1. TaSeS [P3m1]: r²SCAN+D4 formation energy per atom -1.05 eV per atom
2. Lu2RuHg [P4/mmm]: GGA-PBEsol ωln 9.2 meV, product λ⟨ω²⟩ of EPC constant and mean square phonon frequency 40 meV²
3. ScSeI [Pmmn]: r²SCAN+D4 net magnetic moment μ 0.00 μB/atom
4. ThCuPO [P4/nmm]: r²SCAN RMS Fermi velocity vF,rms 3.03 10⁵ m/s, ratio of the second-smallest to the smallest plasma frequency 2.2
5. Na5AsS4F2 [Amm2]: r²SCAN, for one domain at 0 K magnitude of the longitudinal piezoelectric coefficient d33 along c 9.1 pC/N
6. K2Mo3O10 [C2/c]: HSE calculated minimum vertical gap between the valence and conduction bands 4.82 eV
7. NaCu2Si [R-3m]: phonons alone in PBEsol, at 300 K electron mean free path at room temperature 12.6 nm
8. GaAsH2Cl2 [Imm2], start: r²SCAN: GW (G0W0 from r²SCAN) calculated bandgap energy 4.95 eV